Calculated properties

## δ-Al(OH)3
r²SCAN results
mass density: 2.77 g/cm3
formation energy with respect to competing phases: -6 meV per atom
energy of cohesion: 4.61 eV/atom
experimental value: Al(OH)3 (P21/c): cohesive energy = 716.42 kcal/mol (enthalpy of atomisation at 298.15 K); Al(OH)3 (monoclinic, P21/c): density = 2.42 g/cm³ (298 K)

## monoclinic NaDyTi2O6 (space group No. 11)
r²SCAN results
remark: 4f moments left out
total magnetic moment per atom: 0.00 μB per atom

## orthorhombic CdI2 (space group No. 62)
r2SCAN+rVV10 results
compression modulus: 23 GPa
experimental value: CdI2 (phase not stated): bulk modulus = 17.4 GPa

## rhombohedral KIO3 (space group No. 146)
HSE results
calculated Eg: 4.13 eV
experimental value: KIO3 (P1): optical gap = 4.02 eV (single crystal, 298 K, optical absorption edge)

## scheelite-type AgTcO4
r²SCAN results
total magnetic moment per atom: 0.00 μB per atom

## orthorhombic InSnCl3 (space group No. 63)
r2SCAN+rVV10 results
total magnetic moment per atom: 0.00 μB per atom

## trigonal Ti4MoSb (space group No. 164)
r²SCAN results
mass density: 6.57 g/cm3
formation energy with respect to competing phases: 139 meV per atom
energy of cohesion: 4.68 eV/atom
DOS at the Fermi level: 0.86 per eV per atom

## monoclinic Sc2Cl3 (space group No. 12)
r2SCAN+rVV10 results
volume per atom: 22.2 Å³/atom